Calculated properties

## slab of Si(111) in which every first-layer atom is bonded to one CH3, etch step (*Si)3Si(CH3) + HF(g) → (*Si)3SiF + CH4(g) (HF replacing CH3), 1.15 nm² supercell
HSE06-D3(BJ)//r²SCAN+rVV10 results
remark: its k-points omit Γ, so the gap may be too wide
slab LUMO energy vs. vacuum after reaction, with any gas-phase product removed: -2.78 eV